Relaxed structures from a DFT study of the reaction AlH3(N(CH3)3)* → AlH2(N(CH3)3)* + H* on Al/Rh-terminated RhAl(110) precovered with 11.9 F per nm²

They can include metastable forms and reference structures, such as a clean host or a free molecule. Learned potentials proposed many of the starting structures, and made any amorphous part.

A slab (Al32F12Rh32), relaxed in rev-vdW-DF2 with the first 32 atoms held:
76
Lattice="10.3569 0 0 -3.4523 9.7646 0 0 0 25" pbc="T T F"
Rh 0.863 1.221 6
Al 3.452 1.221 6
Rh 6.042 1.221 6
Al 8.631 1.221 6
Al 0 3.662 6
Rh 2.589 3.662 6
Al 5.178 3.662 6
Rh 7.768 3.662 6
Rh -0.863 6.103 6
Al 1.726 6.103 6
Rh 4.315 6.103 6
Al 6.905 6.103 6
Al -1.726 8.544 6
Rh 0.863 8.544 6
Al 3.452 8.544 6
Rh 6.042 8.544 6
Al 0 0 8.114
Rh 2.589 0 8.114
Al 5.178 0 8.114
Rh 7.768 0 8.114
Rh -0.863 2.441 8.114
Al 1.726 2.441 8.114
Rh 4.315 2.441 8.114
Al 6.905 2.441 8.114
Al -1.726 4.882 8.114
Rh 0.863 4.882 8.114
Al 3.452 4.882 8.114
Rh 6.042 4.882 8.114
Rh -2.589 7.324 8.114
Al 0 7.324 8.114
Rh 2.589 7.324 8.114
Al 5.179 7.324 8.114
Rh 0.86 1.231 10.165
Al 3.449 1.215 10.201
Rh 6.032 1.218 10.193
Al 8.646 1.206 10.207
Rh 7.775 3.631 10.199
Al -0.05 3.675 10.228
Rh 2.58 3.682 10.203
Al 5.194 3.678 10.207
Rh -0.855 6.126 10.171
Al 1.715 6.113 10.191
Rh 4.306 6.111 10.204
Al 6.935 6.074 10.176
Rh 6.029 8.529 10.19
Rh 0.831 8.568 10.21
Al 3.437 8.554 10.211
Al -1.755 8.556 10.262
Rh 7.701 0.062 12.134
Rh 4.314 2.466 12.126
Rh 6.023 4.941 12.124
Rh 0.81 4.956 12.124
Rh 2.449 7.382 12.135
Rh 2.452 0.115 12.201
Rh 9.5 2.367 12.154
Rh 7.689 7.316 12.151
Al 1.74 2.486 12.415
Al 3.432 4.894 12.524
Al 5.069 7.366 12.543
Al 5.148 0.016 12.584
Al 6.937 2.553 12.747
Al -0.113 7.402 12.831
F 2.489 3.765 13.735
F 5.807 1.317 13.808
F 3.992 6.186 13.758
Al -3.098 9.289 13.775
F -0.487 4.048 13.936
F 0.624 8.896 13.861
F 9.963 1.073 13.996
F 7.333 5.878 14.038
F 5.614 8.373 13.997
F 7.481 3.388 14.252
F -0.604 6.495 14.31
Al -1.734 4.949 14.732
F -2.214 8.885 15.132
F -1.717 4.872 16.375
